Q: What does r²SCAN ΔSCF on r²SCAN+rVV10 geometries give for a surface Ta atom (bonded to 5 N, and to F of the adsorbate; 0.6 Å below the adsorbate-free surface's top heavy atom; one of 4 alike) beside intact adsorbed MoF6 on distorted cubic TaN(100) without adsorbates (coverage 0.65 × 10¹⁴ cm⁻²) (remark: its lab check passed, but had no case like this; the thin slab distorts; the surface is metastable, as it has a lower form; the slab is probably too thin, so it may be 0.4 eV off; at best metastable, as a reacted form is lower)?
A: The binding energy offset of the tantalum 4f7/2 photoemission peak from the substrate's own peak is 0.12 eV, the ΔBE_initial(Ta 4f7/2) vs. substrate peak is -0.04 eV and the final-state term of ΔE<sub>B</sub>(Ta 4f7/2) relative to the substrate peak is 0.16 eV.